Simulation summary

When an O atom (bonded to 2 In, 1 Ga and 1 Zn at 1.86 to 2.19 Å) in amorphous InGaZnO4 of low density (5.24 g/cm³) (defect-free, quenched sample 5) is calculated with r2SCAN (remark: such values missed their lab check; a learned potential made the glass), the ¹⁷O quadrupole coupling constant (C_Q) is 3.16 MHz and the asymmetry parameter of the nuclear quadrupole interaction is 0.38.
We ran r2SCAN on an O atom (bonded to 2 In and 2 Zn at 1.89 to 2.16 Å) in amorphous In-Ga-Zn oxide (In:Ga:Zn = 4:2:3) (defect-free, quenched sample 4) (remark: such values missed their lab check; a learned potential made the glass) and found that its ¹⁷O quadrupole coupling constant (C_Q) is -2.35 MHz and its asymmetry parameter of the nuclear quadrupole interaction is 0.40.
When an O atom (bonded to 3 In and 1 Zn at 1.92 to 2.23 Å) in amorphous In-Zn oxide (In:Zn = 5:1) (defect-free, quenched sample 2) is calculated with HSE06 on r²SCAN geometries (remark: such values missed their lab check; a learned potential made the glass), the ¹⁷O quadrupole coupling constant (C_Q) is -1.70 MHz.
When an O atom (bonded to 1 In, 1 Ga and 1 Zn at 1.83 to 2.13 Å) in amorphous In-Ga-Zn-O (In:Ga:Zn = 2:1:2) (defect-free, quenched sample 2) is calculated with HSE06 on r²SCAN geometries (remark: such values missed their lab check; a learned potential made the glass), the ¹⁷O quadrupole coupling constant (C_Q) is 5.14 MHz.